According to RPBE//rev-vdW-DF2, cleavage of SiH$_3$Cl* into SiH$_3$* + Cl* on a tetragonal MoSi$_2$(112) slab terminated by Si and pre-covered by 4.0 N(CH$_3$)$_2$ per nm² (supercell area of 1.24 nm²) (remark: the barrier may be too low, as DFT didn't follow the whole path) has an E$_{TS}$ − E(gas-phase reactant) of 2.14 eV.
According to rev-vdW-DF2, the reaction Rh(C2H4)2(Cp)* → Rh(C2H4)2* + (Cp)* on Rh(111) precovered with 1.3 (Cp) per nm² (1.57 nm² cell) (remark: this method missed its lab check on clean surfaces' barriers; the path may rise further; any barrier to entering the layer is left out; only an estimate, as no saddle converged) has an E$_{TS}$ − E(gas-phase reactant) of -0.61 eV.